First-principles data

vdW-DF2 predicts that HfZrO4 in P-4m2 has a volume of 12.2 Å³ per atom.

PET-MAD-S 1.6 (machine-learned potential) predicts that tetragonal barium platinum silicide BaPtSi3 in No. 107 has a volume of 19.7 Å³ per atom.